First-principles data

Compound & Case & Functional & Remark & Result \\
\hline
amorphous SiO2 surface with Si-CH3 species at an areal density of 4.1 nm⁻² & O atom (in a molecule with no bond to the surface; bonded to H and S; donating an H bond to O) of intact adsorbed MeSO3H, adsorption density 0.69 nm⁻² & PBEsol ΔSCF on r²SCAN+rVV10 geometries & not checked against measurements; one small patch, and a learned potential made the glass & core-level O 1s binding-energy shift (relative to O bonded to H and S in gaseous MeSO3H) -2.07 eV \\
TiN(001)/monoclinic HfO2(010)/TiN(001) capacitor with excess oxygen (7.5 atoms/nm²) & O atom (bonded to 2 Ti at 1.73 to 2.19 Å and 1 Hf at 2.10 Å; 3.0 Å from the defect's centre; 2.1 Å into the monoclinic HfO2(010) from the electrode's outer plane) at Al on Hf's site (3.4 Å into the monoclinic HfO2(010) from the electrode's outer plane) in a stack & PBEsol ΔSCF on r²SCAN geometries & atoms' shifts narrowly missed their lab check; one small model of the interface; the shift's zero is unsure by a few tenths of an eV & BE(O 1s) − mean BE(O 1s in defect-free monoclinic HfO2(010), 3–5.5 Å from the metal) -0.75 eV; initial-state component of the O 1s CLS vs. the mean line in pristine m-HfO2(010) at 3–5.5 Å from the metal 0.05 eV; final-state contribution to the O 1s core-level shift relative to the average line 3 to 5.5 Å from the metal in defect-free monoclinic HfO2(010) -0.80 eV \\
SiO2 on Si(001) (model 3) & O atom (bonded to 2 Si at 1.64 to 1.65 Å with an angle of 141°; 0.4 Å into the Si from the interface) in a stack & PBEsol ΔSCF on HSE06 geometries & atoms' shifts narrowly missed their lab check; one small model of the interface; includes this model's interface dipole & ΔBE(O 1s) vs. the amorphous SiO2 interior mean -1.35 eV; O 1s BE shift due to initial-state effects, relative to the average BE inside the a-SiO2 layer 0.02 eV; final-state contribution to the O 1s core-level shift relative to the mean line inside the amorphous SiO2 -1.37 eV \\
Al2O3-on-SiO2 dielectric stack on the (001) surface of silicon & O atom (bonded to 2 Si at 1.58 to 1.60 Å with an angle of 134°; 0.3 Å into the amorphous Al2O3 from the SiO2/Al2O3 interface nearest the channel's upper face) in a stack & HSE06 ΔSCF & atoms' shifts narrowly missed their lab check; one small model of the interface; includes this model's interface dipole & O 1s BE shift (vs. mean line inside the a-SiO2 on top of the channel) 0.66 eV \\
amorphous In-Ga-Zn oxide (In:Ga:Zn = 3:1:1) & O atom (of a hydroxyl; neighbours Ga at 1.94 Å (which has 4 O), Zn at 2.06 Å (4 O); H at 0.972 Å; 0.97 Å from the defect) at interstitial H (charge +1; as a hydroxyl; nearest metals Ga at 2.4 Å, Zn at 2.7 Å, Zn at 2.8 Å, Zn at 2.9 Å and Ga at 3.0 Å) & HSE06 ΔSCF on r²SCAN geometries & a learned potential made the glass; without the cell's charged background, about 0.2 eV higher per unit of positive charge & oxygen 1s core-level binding energy minus its mean value in the film without defects 1.89 eV \\
clean (10-10)-oriented GaN surface & O atom (in Cl2MoO2; bonded to Mo, and to Ga of the surface) of reacted MoO2Cl2 (split into ClMoO2 (on Ga and N) and Cl (on Ga)), adsorption density 1.01 nm⁻² & PBEsol ΔSCF on r²SCAN+rVV10 geometries & not checked against measurements; other products may be lower; less sure, as electrons probably drifted into a level that the hole pulls down & O 1s XPS chemical shift referenced to the O atom bonded to Mo in the free MoO2Cl2 molecule -2.20 eV \\
hydroxylated (-111) surface of monoclinic HfO2 with 2.3 terminal and 2.3 bridging OH groups per nm² & O atom (in C3H9HfNO; bonded to H and Hf, and to Hf of the surface) of the adsorbed product of the step (O)2Hf(NEtMe)2* + H2O → (O)2Hf(NEtMe)(OH)* + HNEtMe (earlier: Hf(NEtMe)4 binds at O-H and loses NEtMe as HNEtMe, then the grafted group loses NEtMe as HNEtMe to another O-H), adsorption density 0.76 nm⁻² & HSE06 ΔSCF on r²SCAN+rVV10 geometries & not checked against measurements; the product may have lower forms & shift in O 1s core ionisation energy relative to oxygen attached to 2 H in H2O gas -3.26 eV \\
a-In-Zn-O (cation ratio In:Zn = 5:1) & O atom (neighbours In at 2.08 Å (which has 5 O), In at 2.12 Å (5 O), In at 2.24 Å (6 O), In at 2.27 Å (6 O); 3.43 Å from the defect) at an O vacancy (charge +2; the missing O was bonded to 4 In; nearest metals In at 2.3 Å, In at 2.5 Å, In at 2.6 Å, In at 2.7 Å and Zn at 3.2 Å) & HSE06 ΔSCF on r²SCAN geometries & not checked against measurements; a learned potential made the glass; without the cell's charged background, about 0.2 eV higher per unit of positive charge & oxygen 1s core-level binding energy minus its mean value in the film without defects 0.15 eV \\
InGaZnO4 in a low-density amorphous state at 5.24 g/cm³ & O atom (of a hydroxyl; neighbours Ga at 1.93 Å (which has 4 O), In at 2.36 Å (6 O), Zn at 2.44 Å (5 O); H at 0.967 Å; 0.97 Å from the defect) at interstitial H (charge +1; as a hydroxyl; nearest metals Ga at 2.5 Å, Zn at 2.7 Å, In at 2.9 Å, Ga at 3.0 Å and In at 3.0 Å) & r²SCAN ΔSCF & a learned potential made the glass; without the cell's charged background, about 0.2 eV higher per unit of positive charge & oxygen 1s core-level binding energy minus its mean value in the film without defects 2.03 eV \\
H–Si(100)(2×1) with one Si–H bond per dimer atom & O atom (in H2O, which has no bond to the surface; bonded to 2 H; donating an H bond to O) of reacted H2O2 (split into O (on Si) and H2O (with no bond to the surface)), adsorption density 0.85 nm⁻² & HSE06 ΔSCF on r²SCAN+rVV10 geometries & not checked against measurements; other products may be lower & BE(O 1s) − BE(O 1s of O bonded to H and O in gaseous H2O2) -3.22 eV \\
amorphous mixed oxide of indium, gallium and zinc in the atomic proportions 1:1:4 & O atom (neighbours Zn at 1.94 Å (which has 4 O), Zn at 2.07 Å (4 O), Zn at 2.10 Å (4 O), In at 2.18 Å (4 O); 1.91 Å from the defect) at an O vacancy holding one H (charge -1; as H on metal; the missing O was bonded to 4 Zn; nearest metals Zn at 1.9 Å, Zn at 2.1 Å, Zn at 2.1 Å, Zn at 2.8 Å and Zn at 3.0 Å) & LAK ΔSCF on r²SCAN geometries & not checked against measurements; a learned potential made the glass; it may ionize in a larger cell; metals trap two of the electrons, and in HSE06 such forms are almost never as stable as charge +1; without the cell's charged background, about 0.2 eV higher per unit of positive charge & oxygen 1s core-level binding energy minus its mean value in the film without defects -0.96 eV \\
(001)Ge/GeO2 structure (model no. 2) & O atom (bonded to 2 Ge at 1.75 Å with an angle of 132°; 3.6 Å from the defect's centre; 1.0 Å into the Ge from the interface) at a Ge dangling bond (backed by two O and one Ge) (charge -1; 1.5 Å into the amorphous GeO2 from the interface) in a stack & PBEsol ΔSCF on HSE06 geometries & atoms' shifts narrowly missed their lab check; one small model of the interface; includes this model's interface dipole & O 1s chemical shift from the average binding energy in the bulk-like region of the amorphous GeO2 in the absence of the defect -1.44 eV; O 1s binding energy shift due to initial-state effects, relative to the line averaged over the interior of the amorphous GeO2 before the defect is introduced -0.46 eV; core-hole screening part of the oxygen 1s XPS peak shift from the mean position inside the defect-free amorphous GeO2 layer -0.98 eV \\
amorphous mixed oxide of indium, gallium and zinc in the atomic proportions 2:1:2 & O atom (neighbours Ga at 1.83 Å (which has 4 O), Ga at 1.86 Å (3 O), Zn at 1.93 Å (4 O); 2.71 Å from the defect) at an O vacancy (charge 0; the missing O was bonded to 3 In and 1 Ga; nearest metals Ga at 1.8 Å, In at 2.0 Å, In at 2.4 Å, In at 2.5 Å and Ga at 3.5 Å) & LAK ΔSCF on r²SCAN geometries & not checked against measurements; a learned potential made the glass & oxygen 1s core-level binding energy minus its mean value in the film without defects 0.48 eV \\
amorphous mixed oxide of indium, gallium and zinc in the atomic proportions 5:1:3 & O atom (of those within 4 Å) whose 1s level changes most at an O vacancy (charge +2) & LAK ΔSCF on r²SCAN geometries & not checked against measurements; a learned potential made the glass; without the cell's charged background, about 0.2 eV higher per unit of positive charge; some sites aren't minima in HSE06; some sites include a lasting rearrangement of the glass & avg. ΔBE(O 1s) (16 sites, vs. mean O BE of the defect-free film) 0.24 eV; O 1s core-level binding energy shift relative to the O average in the defect-free film (minimum over 16 sites) -0.48 eV; O 1s chemical shift with respect to the average O 1s binding energy in the defect-free film, highest of 16 sites 1.07 eV; O 1s XPS binding energy shift from the oxygen average of the defect-free film, mean of the 3 sites coordinated to 2 In and 2 Zn 0.11 eV; O 1s XPS binding energy shift from the oxygen average of the defect-free film, mean of the 4 sites coordinated to 3 In and 1 Zn 0.45 eV \\
a-In-Ga-O (cation ratio In:Ga = 3:1) & O atom (neighbours Ga at 1.85 Å (which has 4 O), In at 2.17 Å (5 O), In at 2.23 Å (6 O), In at 2.56 Å (6 O); 2.81 Å from the defect) at interstitial H (charge -1; as H on metal; nearest metals In at 1.9 Å, In at 2.0 Å, Ga at 2.8 Å, Ga at 3.2 Å and In at 3.4 Å) & r²SCAN ΔSCF & not checked against measurements; a learned potential made the glass; usually not the lowest form at this charge; without the cell's charged background, about 0.2 eV higher per unit of positive charge & oxygen 1s core-level binding energy minus its mean value in the film without defects -0.02 eV \\
HfO2/SiO2 on Si0.75Ge0.25(001) strained to Si & O atom (bonded to 2 Si at 1.60 to 1.68 Å with an angle of 147°; 2.6 Å from the defect's centre; at the Si0.75Ge0.25/SiO2 interface at the channel's upper face) at interstitial H (charge +1; 0.9 Å into the Si0.75Ge0.25 from the Si0.75Ge0.25/SiO2 interface at the channel's upper face) in a stack & r²SCAN ΔSCF on HSE06 geometries & atoms' shifts narrowly missed their lab check; one small model of the interface; the alloy is an ordered stand-in & O 1s core-level shift relative to the same atom in the defect-free structure 0.93 eV \\